PBE+SOC run on ordered AlTe₀.₅Se₀.₅ in R3m, atomically thin sheet, 2 layers (remark: doubtful) finished: CBM depth below vacuum = 3.66 eV
DFT (LDA) run on alpha-Ge₃N₄ (remark: doubtful: it includes the strain energy of another functional's geometry) finished: E_form = -0.31 eV atom⁻¹; vs experiment: Ge3N4 (phase not stated): formation enthalpy -15.7 kcal/mol, or -0.0973 eV/atom (298 K)